Crystal & Symmetry & Method & DOS near E$_F$ (about ±0.2 eV) [states/eV per atom] \\
\hline
ZrRuC & P-62m, #189 & DFT-LDA & 0.533 \\